With rev-vdW-DF2, we obtain for COH adsorbed on Pt(111) a d(C_ads–Pt_surf), shortest of 1.99 Å, a C–O bond length in the adsorbate of 1.33 Å and an O–H bond length in the adsorbate of 0.98 Å.